At the r2SCAN meta-GGA level, Rh₂PrSi₂ (I4/mmm, #139) (partner: Mg(0001), face: (1 0 3)) shows a r2SCAN work of adhesion to Mg(0001) of 1.72 J m-2.

At the r2SCAN meta-GGA level, Rh₂WMg (P4/mmm, #123) shows a r2SCAN work of adhesion to Mg(0001) of 3.15 J m-2.

According to r2SCAN meta-GGA, PtLa₈Ge₅ (I-4, #82) has a r2SCAN work of adhesion to Mg(0001) of 1.21 J m-2 and a r2SCAN wetting ratio with Mg(0001) of 0.992.

At the r2SCAN meta-GGA level, NiMgSi₂ (P2₁/m, #11) shows a r2SCAN work of adhesion to Mg(0001) of 1.42 J m-2, a specific interfacial energy in contact with magnesium (0001) using the r2SCAN functional of 0.33 J m-2 and a r2SCAN wetting ratio with Mg(0001) of 1.159.

At the r2SCAN meta-GGA level, Hf₂Se (P6₃/mmc, #194) shows a r2SCAN work of adhesion to Mg(0001) of 0.72 J m-2, a specific interfacial energy in contact with magnesium (0001) using the r2SCAN functional of 1.15 J m-2 and a r2SCAN wetting ratio with Mg(0001) of 0.591.

According to r2SCAN meta-GGA, La₈Ge₅S (I-4, #82) has a r2SCAN work of adhesion to Mg(0001) of 1.07 J m-2.

At the r2SCAN meta-GGA level, ReSc₃O (C2/m, #12) shows a r2SCAN work of adhesion to Mg(0001) of 1.01 J m-2, a specific interfacial energy in contact with magnesium (0001) using the r2SCAN functional of 0.91 J m-2 and a r2SCAN wetting ratio with Mg(0001) of 0.828.

At the r2SCAN meta-GGA level, ZrGeSb (P4/nmm) (partner: Mg(0001), face: (0 0 1)) shows a r2SCAN work of adhesion to Mg(0001) of 1.56 J m-2, a r2SCAN wetting ratio with Mg(0001) of 1.274 and a specific interfacial energy in contact with magnesium (0001) using the r2SCAN functional of -0.09 J m-2.

At the r2SCAN meta-GGA level, La₈Ge₅Te (I-4, #82) shows a r2SCAN work of adhesion to Mg(0001) of 1.08 J m-2 and a r2SCAN wetting ratio with Mg(0001) of 0.885.

According to r2SCAN meta-GGA, Ga₃Y (Pm-3m, #221) (partner: Mg(0001), face: (1 1 1)) has a r2SCAN work of adhesion to Mg(0001) of 1.43 J m-2.